[r²SCAN+U] Bi2FeInO6 in #14: formation energy = -1.5 eV per atom